Simulation summary

AgAlTeSe in I212121 / GW (G₀W₀@r2SCAN) / calculated min. direct gap: 2.35 eV / Z$_{VBM}$: 0.77 / quasiparticle residue at the bottom of the conduction band: 0.80 / calculated band-gap energy (incl. SOC): 2.22 eV / calculated SOC-corrected minimum direct gap: 2.22 eV
CdFeSnO4 in Imma / r2SCAN+U / plasma energy ħω_p: 0.55 eV / root-mean-square Fermi velocity: 1.99 ×10⁵ m/s / figure of merit ρ$_{0λ}$: 596 ×10⁻¹⁶ Ω m² / lowest free-carrier plasma energy: 0.55 eV / maximum plasma frequency: 0.56 eV / product of bulk resistivity and mean free path (ρ$_{0λ}$) along the optimal axis: 499 ×10⁻¹⁶ Ω m²
Cs$_3$Ge$_2$BO$_7$ in C2/c, No. 15 / r2SCAN shifted to the HSE06 gap / direct optical absorption onset E$_{onset}$ at 1 μm⁻¹: 5.95 eV / calculated absorption onset relative to the band gap: 0.38 eV / direct optical absorption onset E$_{onset}$ at 10 μm⁻¹: 6.87 eV / α at 589 nm (direct transitions only): 0.00 per μm / theoretical maximum power conversion efficiency of a 0.5 μm thick solar cell from direct absorption: 0.0 %
Ca$_2$MgPoO$_6$ in P2$_1$/c, No. 14 / r2SCAN / energy spacing of the two uppermost valence bands: 0.00 eV